- Ru(Me-amd)2(CO)2 adsorbed on Ru/Si-terminated CsCl-type RuSi(110), Me-amd: N,N'-dimethylacetamidinate: detailed balance with unit sticking on r2SCAN+rVV10//rev-vdW-DF2 (remark: the same calculation in rev-vdW-DF2 missed its lab check on binding energies) log₁₀ of the desorption rate coefficient in s⁻¹ at 200 °C 7.5, log₁₀ of the desorption rate coefficient in s⁻¹ at 300 °C 9.7, log₁₀ of the desorption rate coefficient in s⁻¹ at 400 °C 11.2
- parallel bilayer of PtS2 on H-MoTe2 in AbA CaB stacking, sites lettered from the bottom, anions in capitals, strained to a common lattice: rev-vdW-DF2 with spin-orbit coupling (remark: not checked against measurements) computed band gap Eg 0.43 eV
- H interstitial in amorphous Ga-Zn-O (Ga:Zn = 1:1), 162-atom sample no. 6: DD-PBE0 + transition-state theory with r2SCAN prefactors (remark: a learned potential made the glass; the activation energy is too high, to judge by measurements) log D (base 10, D in cm²/s) at 100 °C with EF pinned at the CBM and trapping in the -1 charge state -23.3, log D (base 10, D in cm²/s) at 200 °C with EF pinned at the CBM and trapping in the -1 charge state -18.7, log D (base 10, D in cm²/s) at 300 °C with EF pinned at the CBM and trapping in the -1 charge state -15.7, log D (base 10, D in cm²/s) at 400 °C with EF pinned at the CBM and trapping in the -1 charge state -13.6
- anatase TiO2 with 1 Ti replaced by Si in a supercell of 8 formula units, (101) film at 0% biaxial strain, space group P-42m, the ideal anatase cell's axes: DFT-PBEsol (remark: not checked against measurements) unit cell parameter a 3.728 Å, unit-cell edge length b 3.728 Å, lattice parameter c 9.486 Å, cell volume divided by the number of formula units 32.97 Å3
- HfRh3 [Pm-3m]: r2SCAN + Boltzmann transport (remark: this method missed its lab check) phonon contribution to the electrical resistivity at 295 K 11.1 micro-ohm cm, phonon contribution to the electrical resistivity at 373 K 14.3 micro-ohm cm, phonon contribution to the electrical resistivity at 673 K 26.2 micro-ohm cm
- hydroxylated monoclinic HfO2(-111), with 2.3 terminal OH and 2.3 bridging OH per nm², reaction O-H* + SiMe3(NC4H8) → O-SiMe3* + pyrrolidine (first ligand exchange), 1.31 nm² cell: r2SCAN+rVV10 interatomic distance of the newly created Si-O bond in the reaction product 1.64 Å
- amorphous In-Ga oxide (In:Ga = 3:1), In atom (bonded to 5 O; 2.56 Å from the defect) at an O vacancy holding one H (charge +1; as H on metal; the missing O was bonded to 4 In; nearest metals In at 2.0 Å, In at 2.4 Å, In at 2.5 Å, In at 2.6 Å and In at 3.2 Å): DFT (r2SCAN) (remark: such values missed their lab check, which had only other elements; a learned potential made the glass) ¹¹⁵In quadrupolar coupling constant C_Q -224 MHz, η (EFG) 0.77
- amorphous InGaZnO4 with 6.9 OH/nm², tricarbonyl(trimethylenemethane)ruthenium adsorbed on a full inhibitor layer of (dimethylamino)trimethylsilane (bound by SiMe3(NMe2) + H* → SiC3H9* + C2H7N; 3.4 per nm²), 1.16 nm² cell: optB88-vdW//r2SCAN+rVV10 (remark: not checked against measurements; one patch of a glass that a learned potential made; the slab has a lower form) E_ads of the molecule (negative = bound) -0.56 eV
- WS2, recoiling S atom, 2H polytype, bonded to 3 W, 150-atom cell at 0 K, at r2SCAN+rVV10's lattice, kicked about 3° off the line of one of its bonds, away from that neighbour, 98° from pointing at a bonded neighbour, 133° from the c axis, on a line that passes 0.3 Å from the S atom 4.8 Å ahead, one trajectory after a recoil of 9.95 eV: HSE06 on r2SCAN geometries (remark: not checked against measurements) stored energy E_stored of the displacement damage after structural relaxation 6.59 eV
- hydrogenated amorphous silicon nitride (a-SiN:H, 20 at.% H, Si44N62H26 supercell), reaction Si-N + NH3 → Si-NH2 + H-N of one molecule with one Si-N bond, at one 1.72 Å bond picked as typical, with the attacked Si bonded to 4 N, and the leaving N to 3 Si at angles of 123° and 147° to the bond: r2SCAN+rVV10 (remark: not checked against measurements; the glass is a bond-switching model) energy of the pre-reaction complex relative to the gas-phase molecule and the bare glass -0.25 eV
- one Ru atom on free-standing monolayer h-BN with a 21.8° tilt boundary of pentagons and heptagons, with N-N bonds: rev-vdW-DF2 on r2SCAN+rVV10 geometries (remark: not checked against measurements; the highest hop lies on one face, not in the crossing) out-of-plane diffusion barrier across the sheet from the top side, from the landing site 0.96 eV, bottom-to-top penetration barrier (Eb) from the as-landed adsorbed state 1.98 eV
- shorted FeCAP made of (001)-oriented Pca21 Hf0.5Zr0.5O2 and (111)-oriented, nitrogen-terminated VN electrodes, 8 cation planes thick, ordered alloy, rock-salt VN strained to fit the film, abrupt single-domain model, polarization counted from cubic fluorite: r2SCAN+rVV10 (remark: not checked against measurements; an electrode reconstructed) P⊥ (E = 0, mid-film structure, vs. cubic fluorite) 70.3 μC/cm², out-of-plane strain εzz in the middle of the film (vs. bulk at the same in-plane lattice constants) -0.9 %
- the aqueous cleavage of the Zr-N bond of Zr(OH)3-NH2 (a cluster model of the oxidised surface of a nitride of Zr) by water, 3 further explicit waters, in pure water, hydrolysis: B3LYP-D4/C-PCM (remark: this method missed its lab check; the metal has fewer neighbors than in many solids, so may react far more easily than its film; the metal may hold too few waters; ωB97M-V's barriers on metals are below measured ones) Gibbs energy change at 25 °C on going from the structure at the foot of the ωB97M-V barrier to the one at its top 47.5 kJ mol⁻¹
- SnH(NH2)2⁻ + H dissociation channel of isolated SnH2(NH2)2⁻: ωB97M-V//ωB97X-D3(BJ) (remark: not checked against measurements; the ion is at best metastable) E_diss at 0 K 0.93 eV
- the aqueous cleavage of the Si-H bond of Si(OSiH3)3-H (a cluster model of silicon's native oxide) by H2F3⁻, 3 further explicit waters, etchant at 1 mol/L, associative path: PBE0-D3(BJ)/SMD//B3LYP-D4 (remark: this method missed its lab check; the change with temperature is unreliable; B3LYP-D4 and ωB97M-V disagree, so the saddle may be misplaced) common logarithm of the transition-state theory (TST) rate per bond per second in 1 molar etchant at 80 °C -2.1
- clean RuAl(110) surface, C atom (in C11H22HfN3; bonded to H and 2 C) of reacted HfCp(NMe2)3 (split into C11H22HfN3 (on Al and Ru) and H (on Ru)), coverage 1.00 per nm²: r2SCAN ΔSCF on r2SCAN+rVV10 geometries (remark: its lab check passed, but had no case like this; other products may be lower) EB(C 1s) (EF = 0, calibrated to one experimental line) 283.78 eV